DFT results

## tetragonal CdSnTe<sub>2</sub> in #123, lattice parameters set to PbSnTe<sub>2</sub> values
PBEsol results
electronic density of states near the Fermi level (within about 0.2 eV): 0.257 states/eV per atom
mean Fermi velocity ⟨v<sub>F</sub>⟩: 5.900 10⁵ m/s
Voigt–Reuss–Hill shear modulus: 18.20 GPa
aggregate Young's modulus Y (VRH): 45.24 GPa
second-order elastic constant C<sub>11</sub>: 52.49 GPa
second-order elastic constant C<sub>12</sub>: 21.78 GPa

## tetragonal Hf<sub>4</sub>WN<sub>4</sub> in #87
BLYP results
electronic density of states near the Fermi level (within about 0.2 eV): 0.180 states/eV per atom

## tetragonal Ti<sub>3</sub>MoRu<sub>3</sub>Co in #99, (100) biaxial strain, ε = +1%
LDA results
electronic density of states near the Fermi level (within about 0.2 eV): 0.727 states/eV per atom
spin polarization around the Fermi energy: -13.70 %
maximum site-projected spin moment: 0.907 μ_B

## orthorhombic ReFe<sub>2</sub>Si<sub>3</sub> in #65, lattice parameters set to MnFe<sub>2</sub>Si<sub>3</sub> values
vdW-DF2 results
electronic density of states near the Fermi level (within about 0.2 eV): 0.724 states/eV per atom
spin polarization around the Fermi energy: -17.04 %
maximum site-projected spin moment: 1.357 μ_B

## rhombohedral Zr<sub>2</sub>SnB in #166
r²SCAN+rVV10 results
electronic density of states near the Fermi level (within about 0.2 eV): 0.277 states/eV per atom

## tetragonal Y<sub>2</sub>OsPt<sub>3</sub>Si<sub>4</sub> in #115
r2SCAN results
electronic density of states near the Fermi level (within about 0.2 eV): 0.286 states/eV per atom

## cubic ScAgLi<sub>2</sub> in #225
LDA results
electronic density of states near the Fermi level (within about 0.2 eV): 1.335 states/eV per atom
mean Fermi velocity ⟨v<sub>F</sub>⟩: 2.523 10⁵ m/s
second-order elastic constant C<sub>11</sub>: 54.87 GPa
second-order elastic constant C<sub>12</sub>: 66.34 GPa
second-order elastic constant C<sub>44</sub>: 22.76 GPa

## monoclinic Ca2IrZnO6 in C2/m, No. 12
LDA results
electronic density of states near the Fermi level (within about 0.2 eV): 0.716 states/eV per atom
spin polarization around the Fermi energy: -1.94 %
maximum site-projected spin moment: 0.674 μ_B

## rhombohedral Pd<sub>2</sub>NiSn<sub>4</sub> in #166, +3% [1-100] uniaxial strain
HISS results
electronic density of states near the Fermi level (within about 0.2 eV): 0.272 states/eV per atom
strain-induced change in total energy: 3.521 meV atom⁻¹
uniaxial stress (+ tensile, − compressive): 1.773 GPa

## delta-AuSn in #194, -0.75% [0001] uniaxial strain
r2SCAN results
electronic density of states near the Fermi level (within about 0.2 eV): 0.314 states/eV per atom
mean Fermi velocity ⟨v<sub>F</sub>⟩: 12.07 10⁵ m/s

## Cr3Si-type V<sub>3</sub>Pt, -2% [111] uniaxial strain
MS1 results
electronic density of states near the Fermi level (within about 0.2 eV): 1.285 states/eV per atom

## orthorhombic PdSn<sub>4</sub> in #68, +3% biaxial strain in (001), no Poisson relaxation
OFR2 results
remark: doubtful
electronic density of states near the Fermi level (within about 0.2 eV): 0.431 states/eV per atom

## T′-phase lanthanum cuprate
MS2 results
electronic density of states near the Fermi level (within about 0.2 eV): 0.106 states/eV per atom

## monoclinic NbWCN in #6
LAK results
electronic density of states near the Fermi level (within about 0.2 eV): 0.286 states/eV per atom

## cubic VCrFe<sub>4</sub> in #216
WC results
remark: doubtful
electronic density of states near the Fermi level (within about 0.2 eV): 1.173 states/eV per atom
spin polarization around the Fermi energy: 4.14 %
maximum site-projected spin moment: 2.460 μ_B

## tetragonal La<sub>4</sub>PSe<sub>3</sub> in #139
HSE06 results
electronic density of states near the Fermi level (within about 0.2 eV): 0.387 states/eV per atom